Computed values

butane adsorbed on bare Cu(111), coverage 1.14 per nm², intact | r2SCAN+rVV10 | adsorbate net charge from Bader analysis: -0.05 e | Φ(with adsorbate) − Φ(without adsorbate): -0.52 eV
wurtzite AlN (P63mc), P on Al's site, neutral, 1e20 defects/cm³ | HSE06 (partly with r2SCAN force constants) + T-matrix and Boltzmann transport (remark: the same calculation in r2SCAN missed its lab check) | κ_lat perpendicular to c at 300 K: 144 W m-1 K-1 | κ_L ∥ c at 300 K: 127 W m-1 K-1